Computed values

When a D019 NbCo₃(0001) slab (8.3 Å thick layer) is calculated with PET-OMat-S (machine-learned potential), the surface energy is 2.3 J/m². When an atomically thin sheet of ordered YBiSe₁.₅Te₁.₅ (Cm) (number of layers: 1) is calculated with PBE0@PBE, the computed band gap is 2.7 eV. When the (100) surface of InGa2Al2As5 (I-4m2) (6.1 Å film) is calculated with DFT (PBEsol), the surface energy is 0.7 J/m². When the (100) facet of Mg₂Hg intermetallic (Pnma) (6.1 Å thick layer) is calculated with DFT-LDA, the surface energy is 1.0 J/m². We ran DFT (PBE) on a neutral vacant carbon site (Va_{C}) in potassium molybdenum silver carbide (KMo₂AgC₂) (P6̄m2) (periodic cell with 24 atoms) and found that its mean outward shift of the defect site's first shell of neighbours is 0.128 Å and its largest shift of a host atom is 0.129 Å. We ran DFT (PBEsol) on a lead-for-aluminum substitution (Pb_{Al}) (12-fold site) in Pt₃Zn₃Al₂ intermetallic (Pm) (substituted fraction x = 1/8) and found that its density of states within about 0.4 eV of the Fermi level is 0.296 states/eV per atom. When lead tin oxide (PbSnO₂) (P4mm) is calculated with DFT-LDA, the volume is 18 Å³ per atom. We ran DFT (PBE) on a LaNi₂B₂C(100) slab (I4/mmm) (7.6 Å thick layer) and found that its mean distance to the nearest neighbour is 1.869 Å, its distance between the film's outermost nuclei is 5.863 Å and its shortest distance between two atoms is 1.464 Å. We ran PET-OMat-S (machine-learned potential) on Li substituting for Pd in Pt3Pd2 (C2/m) (1 in 12) and found that its substitution energy is -1.4 eV. When the (110) facet of sodium lithium gallium arsenide (Na₂LiGaAs₂) (Cmce) (4.6 Å thick layer) is calculated with HSE06@PBE, the computed band gap is 1.4 eV. When the (10-11) surface of PtNi2 (P-3m1) (4.3 Å film) is calculated with DFT (PBEsol), the computed band gap is 0.0 eV. When Mn₂Fe₂Co₁₀NiPd (I4/mmm) is calculated with DFT (PBEsol), the density is 9.463 g/cm³, the mean distance to the nearest neighbour is 2.442 Å, the lattice constant a is 4.970 Å, the lattice constant c is 13.86 Å, the mean distance from Ni to its 12 nearest neighbours is 2.483 Å and the mean distance from Pd to its 12 nearest neighbours is 2.518 Å. We ran PET-OMat-S (machine-learned potential) on AgCdAsS₃ (Cc) and found that its bulk modulus is 27 GPa. When the neutral hafnium self-interstitial (Hfᵢ) in zinc-blende HfC (F4̄3m) (periodic cell with 32 atoms) is calculated with r2SCAN meta-GGA, the largest shift of a host atom is 0.268 Å. When ordered Cd₀.₂Hg₀.₂Zn₀.₆S (R3m) is calculated with DFT (PBEsol), the volume is 21 Å³ per atom. When hafnium niobium nitride (Hf₄NbN₅) (R3̄m) is calculated with r2SCAN meta-GGA, the lattice constant a is 3.181 Å and the lattice constant c is 38.85 Å. When NiFe intermetallic (R3̄m) is calculated with DFT (PBEsol), the lattice constant a is 2.470 Å, the lattice constant c is 12.21 Å, the density is 8.845 g/cm³, the mean distance to the nearest neighbour is 2.470 Å and the shortest distance between two atoms is 2.470 Å. Experimentally, NiFe (tetrataenite, P4/mmm) has a density of 8.28 g/cm³. When lanthanum tantalum oxide (LaTa₃O₉) (C2/m) is calculated with DFT (PBE) (remark: doubtful: it includes the strain energy of another functional's geometry), the formation energy is -3.1 eV per atom. We ran PW91 on a nitrogen-for-oxygen substitution (N_{O}) (site 2 of 6) in magnesium cadmium zinc oxide (Mg₃CdZn₂O₆) (P3m1) (x_N = 16.7%) (remark: doubtful: the moment doesn't fit the electron count, so bands are partly filled on this k-mesh) and found that its computed gap between filled and empty levels is 0.000 eV. We ran r²SCAN+D3(BJ) on an atomically thin sheet of ordered InSe₀.₇₅S₀.₂₅ (Pm) (2-layer) and found that its mean distance to the nearest neighbour is 2.600 Å, its height between the outermost atoms is 13.78 Å and its mean spacing of the layers is 8.404 Å. When ordered Hg₀.₄Mg₀.₃Zn₀.₃S₀.₄Te₀.₆ (Pm) is calculated with DFT (PBEsol), the volume is 28 Å³ per atom. We ran DFT (PBE) on the (112̄0) facet of tin silicide (SnSi₂) (P3m1) (H-terminated 8.2 Å slab) (remark: doubtful: it includes the strain energy of another functional's geometry) and found that its surface energy relative to the bulk and H2 molecules is 0.047 J/m². When a neutral vacant selenium site (Va_{Se}) (site 2 of 5) in Cd₆Se₅Te (P3m1) (36-site supercell, all Δμ = 0 relative to the elemental phases) is calculated with optB86b-vdW (remark: doubtful: it includes the strain energy of another functional's geometry), the formation energy is 2.1 eV. We ran DFT (PBE) on an atomically thin sheet of indium sulfide (InS) and found that its electron affinity is 4.7 eV.